With HISS, we obtain for Ag replacing Si in Co3Si (P63/mmc, No. 194) (1 in 6) a spin polarization around the Fermi energy of 12.70 %, a net spin magnetic moment per cell of 32.25 μ_B and a largest local magnetic moment (spin contribution) of 1.934 μ_B.

Calculations on Ag3Au12Mn (P4/mmm, No. 123) with LDA yield a spin polarization around the Fermi energy of -13.98 % and a largest local magnetic moment (spin contribution) of 4.098 μ_B.

With PBEsol, we obtain for Mn substituting for Ta (site 1 of 2) in 6R-TaS2 (R3m) (1 in 8) (remark: doubtful) a spin polarization around the Fermi energy of 4.06 % and a net spin magnetic moment per cell of 3.955 μ_B.

Calculations on Zn2NiPd3(010) surface (Cmmm, No. 65) (19.0 Å film) with HISS (remark: doubtful) yield a spin polarization around the Fermi energy of -0.37 %.

Calculations on VHf2Se6 (P-31m) with r²SCAN+rVV10 yield a spin polarization around the Fermi energy of 67.55 % and a largest local magnetic moment (spin contribution) of 1.508 μ_B.

Calculations on a (010)-cut slab of Pd5Fe (about 11 Å thick, with Ni for the outermost Pd) with r²SCAN yield a spin polarization around the Fermi energy of -65.61 % and a largest local magnetic moment (spin contribution) of 3.407 μ_B.

Calculations on RhNaF6 (Fm-3m, No. 225) with PBEsol yield a spin polarization around the Fermi energy of -92.54 % and a largest local magnetic moment (spin contribution) of 1.029 μ_B.

With r²SCAN, we obtain for the (100) surface of Sc4Ru3Fe (I4/mmm) (11.2 Å film) (remark: doubtful) a spin polarization around the Fermi energy of -12.58 %.